Computed values

[DFT (PBE)] ZrMoN2 (P-3m1), -4.5% equibiaxial strain in (0001), other strain components zero: mean NN distance = 2.168 angstrom, min. Zr–1NN distance = 2.253 angstrom, longest Zr–X distance (X = first-shell neighbor) = 2.253 angstrom
[PBE+D3(BJ)] P (Cmce), +1% equibiaxial strain in (010), other strain components zero: mean NN distance = 2.242 angstrom, min. P–1NN distance = 2.242 angstrom, longest P–X distance (X = first-shell neighbor) = 2.252 angstrom
[DFT (PBE)] Sn2GeSeTe2 (P3m1), +1.5% [1-100]/[0001] shear strain: mean NN distance = 2.931 angstrom, min. Sn–1NN distance = 2.879 angstrom, longest Sn–X distance (X = first-shell neighbor) = 3.414 angstrom
[rev-vdW-DF2] VSnSSe3 (P3m1), fixed VPtSSe3 cell: mean NN distance = 2.549 angstrom, ⟨dNN⟩ (Sn site, 6-fold coordination) = 2.659 angstrom
[DFT (PBE)] Cd3HgO4 (P4/mmm), fixed MnCd3O4 cell: mean NN distance = 2.353 angstrom, ⟨dNN⟩ (Hg site, 6-fold coordination) = 2.358 angstrom
[r2SCAN meta-GGA] Hf3TiNb2N6 (C2/m), +3% uniaxial strain along [001], other dimensions held: mean NN distance = 2.195 angstrom, min. Hf–1NN distance = 2.170 angstrom, longest Hf–X distance (X = first-shell neighbor) = 2.269 angstrom
[DFT (PBE)] SrCaRu2O6 (I-42m), +1% biaxial strain in the (001) plane, other dimensions held: mean NN distance = 2.105 angstrom, min. Ca–1NN distance = 2.432 angstrom, longest Ca–X distance (X = first-shell neighbor) = 2.432 angstrom
[DFT (PBE)] Sn4SSeTe2 (P2/m), on the lattice of Pb4SSeTe2: mean NN distance = 3.114 angstrom, ⟨dNN⟩ (Sn site, 6-fold coordination) = 3.172 angstrom
[DFT (PBE)] CoIrSi4 (P4/mmm), fixed CoNiSi4 cell: mean NN distance = 2.289 angstrom, ⟨dNN⟩ (Ir site, 8-fold coordination) = 2.396 angstrom
[DFT-LDA] Sr2TiMnO6 (P4/mmm), +3% [110]/[001] shear strain (remark: not the ground state): mean NN distance = 2.032 angstrom, min. O–1NN distance = 1.844 angstrom, longest O–X distance (X = first-shell neighbor) = 1.939 angstrom
[DFT (PBEsol)] BaMnSb2 (I4/mmm), +1.5% uniaxial strain along [110], other dimensions held: mean NN distance = 3.007 angstrom, min. Ba–1NN distance = 3.540 angstrom, longest Ba–X distance (X = first-shell neighbor) = 3.930 angstrom
[DFT (PBE)] Pb2ZrSnO6 (Pmm2), +1% equibiaxial strain in (001), other strain components zero: mean NN distance = 2.150 angstrom, min. Zr–1NN distance = 1.976 angstrom, longest Zr–X distance (X = first-shell neighbor) = 2.264 angstrom
[r2SCAN meta-GGA] Ag3Pt (Pm-3m), +2.25% equibiaxial strain in (001), other strain components zero: mean NN distance = 2.900 angstrom, min. Ag–1NN distance = 2.900 angstrom, longest Ag–X distance (X = first-shell neighbor) = 2.932 angstrom
[DFT (PBE)] In2Ga2SeTe3 (Fmm2), +5.4% [010]/[100] shear strain: mean NN distance = 2.769 angstrom, min. Se–1NN distance = 2.465 angstrom, longest Se–X distance (X = first-shell neighbor) = 2.465 angstrom
[DFT (PBE)] Ge5Si2C3 (R3m), +1.2% [0001]/[11-20] shear strain: mean NN distance = 2.067 angstrom, min. Si–1NN distance = 1.891 angstrom, longest Si–X distance (X = first-shell neighbor) = 2.073 angstrom
[DFT (PBEsol)] MgZn3S4 (P3m1), fixed CdZn3S4 cell: mean NN distance = 2.355 angstrom, ⟨dNN⟩ (Mg site, 4-fold coordination) = 2.428 angstrom
[DFT (PBEsol)] ErCuSn (F-43m), fixed ErAuSn cell: mean NN distance = 2.883 angstrom, ⟨dNN⟩ (Cu site, 8-fold coordination) = 2.883 angstrom
[DFT (PBEsol)] V6PN2 (P-31m), +6.75% [11-20]/[1-100] shear strain: mean NN distance = 1.998 angstrom, min. N–1NN distance = 1.970 angstrom, longest N–X distance (X = first-shell neighbor) = 1.983 angstrom
[DFT (PBEsol)] Ce2SbO2 (I4/mmm), fixed Ce2BiO2 cell: mean NN distance = 2.547 angstrom, ⟨dNN⟩ (Sb site, 22-fold coordination) = 3.741 angstrom
[DFT (PBEsol)] Zn2PbGeO6 (R3), on the lattice of Zn2SnGeO6: mean NN distance = 1.930 angstrom, ⟨dNN⟩ (Pb site, 6-fold coordination) = 2.166 angstrom
[DFT (PBEsol)] BiVO4 (Cmmm), fixed InVO4 cell: mean NN distance = 1.877 angstrom, ⟨dNN⟩ (Bi site, 6-fold coordination) = 2.170 angstrom
[DFT (PBE)] ScBiAl2O6 (R3), +3% equibiaxial strain in (0001), other strain components zero: mean NN distance = 2.006 angstrom, min. O–1NN distance = 1.920 angstrom, longest O–X distance (X = first-shell neighbor) = 2.401 angstrom
[DFT (PBE)] CoTi (Pm-3m), fixed CoGa cell: mean NN distance = 2.497 angstrom, ⟨dNN⟩ (Ti site, 8-fold coordination) = 2.497 angstrom
[PBE+D3(BJ)] SnGeSb4Te8 (Cm), -1.5% biaxial strain in the (100) plane, other dimensions held: mean NN distance = 2.962 angstrom, min. Sn–1NN distance = 2.957 angstrom, longest Sn–X distance (X = first-shell neighbor) = 3.248 angstrom
[r2SCAN meta-GGA] LaLuAl2O6 (P-3m1), +2.25% equibiaxial strain in (11-20), other strain components zero: mean NN distance = 1.962 angstrom, min. Al–1NN distance = 1.805 angstrom, longest Al–X distance (X = first-shell neighbor) = 1.829 angstrom
[DFT (PBE)] KNbO3 (Pm-3m), -2.25% biaxial strain in the (110) plane, other dimensions held: mean NN distance = 2.139 angstrom, min. Nb–1NN distance = 1.967 angstrom, longest Nb–X distance (X = first-shell neighbor) = 1.990 angstrom
[DFT (PBEsol)] cubic perovskite KMnF3 (Pm-3m), +2% biaxial strain in the (001) plane, other dimensions held: mean NN distance = 2.287 angstrom, min. K–1NN distance = 2.987 angstrom, longest K–X distance (X = first-shell neighbor) = 3.017 angstrom
[r2SCAN meta-GGA] LuYGa2O6 (Imm2), fixed LuYAl2O6 cell: mean NN distance = 1.951 angstrom, ⟨dNN⟩ (Ga site, 6-fold coordination) = 1.909 angstrom
[r2SCAN meta-GGA] PbCdSe2 (I4/mcm), on the lattice of PbCdTe2: mean NN distance = 2.954 angstrom, ⟨dNN⟩ (Se site, 2-fold coordination) = 2.767 angstrom
[DFT (PBEsol)] Zn3Sc2O6 (R3m), fixed Zn3In2O6 cell: mean NN distance = 2.011 angstrom, mean distance between the Sc site and its first-shell neighbors = 2.124 angstrom
[DFT (PBE)] RuCS (Pmn21), -3.6% biaxial strain in the (100) plane, other dimensions held: mean NN distance = 1.817 angstrom, min. S–1NN distance = 1.718 angstrom, longest S–X distance (X = first-shell neighbor) = 1.718 angstrom
[DFT (PBEsol)] MoCl3, freestanding sheet, biaxial in-plane strain ε = +1.2%: mean NN distance = 2.385 angstrom, geometric thickness (center to center of the outermost atoms) = 3.372 angstrom, min. Mo–1NN distance = 2.355 angstrom, longest Mo–X distance (X = first-shell neighbor) = 2.577 angstrom